First-principles data

DFT (PBEsol) predicts that the Nb-Mo-Ru compound Nb$_2$MoRu (Fm$\bar{3}$m, cubic) has an electron-phonon resistivity at 300 K of 13.0 micro-ohm cm.
r2SCAN meta-GGA gives SrGa3Si (I4mm) (on the lattice of SrAl3Si) an electron-phonon resistivity at 300 K of 22.6 micro-ohm cm.
r2SCAN meta-GGA predicts that scandium oxide (Sc$_2$O) (P$\bar{3}$m1, trigonal) has an electron-phonon resistivity at 300 K of 55.2 micro-ohm cm.
DFT (PBEsol) predicts that MoB4 (P63/mmc) has an electron-phonon resistivity at 300 K of 8.6 micro-ohm cm.
DFT (PBEsol) gives nickel tin antimonide (NiSnSb) (R$\bar{3}$m, rhombohedral) an electron-phonon resistivity at 300 K of 17.7 micro-ohm cm.
DFT (PBEsol) gives the Sr-Ag compound Sr$_2$Ag$_3$ (Immm, orthorhombic) (lattice fixed to that of Sr$_2$Pd$_3$) an electron-phonon resistivity at 300 K of 19.7 micro-ohm cm.
DFT (PBEsol) gives WNb2Mo3 (P4/mmm) an electron-phonon resistivity at 300 K of 4.6 micro-ohm cm.
r2SCAN meta-GGA gives MoRuNi2 (Pmm2) an electron-phonon resistivity at 300 K of 26.0 micro-ohm cm.
DFT (PBEsol) gives Zr3Mo3C4 (C2) an electron-phonon resistivity at 300 K of 92.9 micro-ohm cm.
DFT (PBEsol) gives the La-Sc-Ni-Cu compound LaScNiCu (Amm2, orthorhombic) an electron-phonon resistivity at 300 K of 51.5 micro-ohm cm.
DFT (PBEsol) gives CaLaIr (P3m1) (remark: doubtful) an electron-phonon resistivity at 300 K of 58.5 micro-ohm cm.
DFT (PBEsol) predicts that the W-Mo-Rh compound WMoRh$_2$ (Pmmm, orthorhombic) has an electron-phonon resistivity at 300 K of 7.2 micro-ohm cm.
DFT (PBEsol) predicts that the Mg-Ti-Zn-Pt compound MgTiZnPt (F$\bar{4}$3m, cubic) has an electron-phonon resistivity at 300 K of 59.9 micro-ohm cm.
DFT (PBEsol) predicts that strontium nickel germanide (SrNiGe) (P4/nmm, tetragonal) has an electron-phonon resistivity at 300 K of 49.1 micro-ohm cm.
r2SCAN meta-GGA gives hafnium nickel germanide (Hf$_4$NiGe) (I422, tetragonal) (remark: doubtful) an electron-phonon resistivity at 300 K of 125.7 micro-ohm cm.
r2SCAN meta-GGA gives IrPtAl4 (C2/m) an electron-phonon resistivity at 300 K of 40.3 micro-ohm cm.